Within r2SCAN meta-GGA, O_i⁰ in Ca4La2As3O2 (I4/mmm, No. 139) (44-atom cell) is found to have a largest atomic shift in the host crystal of 0.269 Å. Within r2SCAN+D3(BJ), Li_i⁰ in BSeS (P-1, No. 2) (36-atom cell) is found to have a largest atomic shift in the host crystal of 0.341 Å. O_i⁰ in GdNi2O4 (I4_1/a, No. 88) (28-atom cell) was studied in GGA-PBEsol, where its largest atomic shift in the host crystal equals 0.642 Å. Within r2SCAN meta-GGA, H_i⁰ in ordered Ge3.5Si3.5C (Cm, No. 8) (32-atom cell) is found to have a largest atomic shift in the host crystal of 0.613 Å. H_i⁰ in Fr2CdSe2 (Ibam, No. 72) (30-atom cell) was studied in r2SCAN meta-GGA, where its largest atomic shift in the host crystal equals 0.020 Å. A neutral Xe interstitial in Ca2Y3S6 (C2/m) (33-atom cell) was studied in r2SCAN meta-GGA, where its largest atomic shift in the host crystal equals 0.243 Å. Within r2SCAN meta-GGA, H_i⁰ in TiTaNb6 (Amm2, No. 38) (32-atom cell) is found to have a largest atomic shift in the host crystal of 0.083 Å. Within r2SCAN meta-GGA, V_Fe⁰ (next to 6 Fe and 8 Ti) in Ti4Fe5Al (P4/mmm, No. 123) (40-atom cell) is found to have a largest atomic shift in the host crystal of 0.036 Å. Within r2SCAN meta-GGA, H_i⁰ in Ba4Ni (Fdd2, No. 43) (30-atom cell) is found to have a largest atomic shift in the host crystal of 0.173 Å. A neutral Ga interstitial in GaBP2 (Pmc21) (32-atom cell) was studied in r2SCAN meta-GGA, where its largest atomic shift in the host crystal equals 1.191 Å. Within GGA-PBEsol, B_i⁰ in V5Pd7 (C2/m, No. 12) (36-atom cell) is found to have a largest atomic shift in the host crystal of 0.189 Å. Within r2SCAN meta-GGA, V_N⁰ in NaTaN2 (I-42d, No. 122) (32-atom cell) is found to have a largest atomic shift in the host crystal of 0.301 Å. Within GGA-PBEsol, Pb_i⁰ in ordered Pb2CdS1.5Se1.5 (C2/m, No. 12) (36-atom cell) is found to have a largest atomic shift in the host crystal of 2.774 Å. A neutral Li interstitial in Ni2PbPtO6 (R3) (40-atom cell) was studied in GGA-PBEsol, where its largest atomic shift in the host crystal equals 0.440 Å. Within r2SCAN meta-GGA, Sn_i⁰ in Sc3SnN2 (P6_3/mmc, No. 194) (36-atom cell) is found to have a largest atomic shift in the host crystal of 0.750 Å. Within r2SCAN meta-GGA, Hf_i⁰ in HfPdIn2 (P4/mmm, No. 123) (32-atom cell) is found to have a largest atomic shift in the host crystal of 3.130 Å. Within r2SCAN meta-GGA, Si_i⁰ in Si6C (R3m, No. 160) (42-atom cell) is found to have a largest atomic shift in the host crystal of 0.925 Å. N_i⁰ in Sc3Ag4Ge2 (P31m, No. 157) (27-atom cell) was studied in r2SCAN meta-GGA, where its largest atomic shift in the host crystal equals 0.208 Å. Li_i⁰ in RbMnI3 (P-1, No. 2) (30-atom cell) was studied in GGA-PBEsol, where its largest atomic shift in the host crystal equals 0.794 Å. K_i⁰ in K2SrSnBr6 (R3, No. 146) (30-atom cell) was studied in HSE06 hybrid DFT, where its largest atomic shift in the host crystal equals 0.923 Å. Within r2SCAN meta-GGA, a neutral Cu interstitial in Cd10SSe5Te4 (P1) (40-atom cell) is found to have a largest atomic shift in the host crystal of 0.244 Å. Within r2SCAN meta-GGA, Cu_i⁰ in TlMnVCl6 (P312, No. 149) (27-atom cell) is found to have a largest atomic shift in the host crystal of 0.472 Å. Within r2SCAN meta-GGA, Zr_i⁰ in Zr4As3 (I-43d, No. 220) (28-atom cell) is found to have a largest atomic shift in the host crystal of 0.403 Å. Within r2SCAN meta-GGA, V_Ga⁰ (site 6 of 6) in Ga6Al2N5P3 (Pm, No. 6) (32-atom cell) is found to have a largest atomic shift in the host crystal of 0.534 Å.